Compound; Space group; System; Method; Remark; Result
ZrSc3C3; No. 161; -; r2SCAN+rVV10, from the Fermi surface; -; average plasma frequency 2.33 eV
KSeCN (potassium selenocyanate); No. 14; -; HSE06 hybrid DFT; -; theoretical electronic band gap 4.95 eV
BeLi4N2; No. 166; -; HSE06 hybrid DFT; -; theoretical direct gap Eg^dir 3.62 eV
MgZnO4; No. 10; -; r2SCAN meta-GGA; -; average volume per atom 9.7 Å³ per atom
BiCdSrH; No. 156; -; HSE06 hybrid DFT; -; theoretical electronic band gap 1.01 eV
OsNaO2Cl2; No. 38; -; r2SCAN meta-GGA; -; average volume per atom 18.1 Å³ per atom
Bi4Ba3I2; No. 139; -; r2SCAN+rVV10; -; "ρ 7.05 g/cm3; energy relative to competing phases 37 meV per atom; cohesive energy of the solid 3.41 eV per atom; total DOS at the Fermi energy 0.31 per eV per atom"
Al2Ga3Sc; No. 123; -; r2SCAN meta-GGA; -; average volume per atom 16.8 Å³ per atom
D022 tantalum trialuminide; -; -; r2SCAN meta-GGA; -; net magnetic moment μ 0.00 μB per atom
Ba2BiF4; R3m; -; r2SCAN+rVV10; -; average volume per atom 22.8 Å³ per atom
AlNbB2; No. 187; -; r2SCAN meta-GGA; -; average volume per atom 11.0 Å³ per atom
ThAu2Al2; I4/mmm; -; r2SCAN meta-GGA; -; formation energy per atom -0.74 eV per atom
low-temperature Ir2LaSi2; -; wavelength: 633, thickness: 10; DFT (PBEsol); -; "minimum ħω_p over polarizations 3.31 eV; power reflection coefficient at 633 nm 45 %; quasi-static Q_LSPR (−ε1/ε2) at 633 nm 0.00; L* value 73; red–green coordinate a* -2; yellowness (b*) 2"
TlPtMgSc; No. 216; -; r2SCAN meta-GGA; -; net magnetic moment μ 0.00 μB per atom
BeCs3IBr4; No. 140; -; r2SCAN+rVV10; -; bulk modulus B0 14 GPa
MgLa2O4; No. 138; -; r2SCAN meta-GGA; -; "ρ 6.30 g/cm3; energy relative to competing phases 33 meV per atom; cohesive energy of the solid 6.44 eV per atom"
Ru2NbTi; No. 166; -; DFT (PBEsol); -; average volume per atom 14.8 Å³ per atom
K2GeO6H6; No. 148; -; r2SCAN meta-GGA; -; theoretical electronic band gap 5.05 eV
AlGaCu; No. 129; -; r2SCAN, for the best-conducting or the mean polarisation; -; energy of the lowest-lying plasmon mode for the most conducting or the mean polarization 15.20 eV
NbHgO3; No. 14; -; r2SCAN with independent particles and HSE06's gap; -; "independent-particle electronic dielectric constant 5.72; Abbe's number 12.3; spread in the absorption edge across light polarizations 0.21 eV; photovoltaic efficiency limit for an absorber thickness of 500 nm 2.0 %; α(589 nm) 0.00 per μm"
Cu5LiI6; No. 156; -; r2SCAN+D4; -; formation energy per atom -0.36 eV per atom
FeTiO3 (iron titanium trioxide); No. 2; -; r2SCAN+U; -; net magnetic moment μ 0.00 μB per atom
Mo6YSe8; No. 148; -; r2SCAN, for the best-conducting or the mean polarisation; above a zero of ε1 at 0.45 eV that is too damped to count; energy of the lowest-lying plasmon mode for the most conducting or the mean polarization 21.32 eV
PdSrCl6; No. 166; -; r2SCAN+rVV10; -; "ρ 3.42 g/cm3; energy relative to competing phases 64 meV per atom; cohesive energy of the solid 3.21 eV per atom"